Calculated properties

We ran revPBE on PtPdSe₂S₂ (P1̄) (remark: doubtful: it includes the strain energy of another functional's geometry) and found that its ΔE_mix vs. P21/c PdSeS and P21/c PtSeS is -1.468 meV/atom.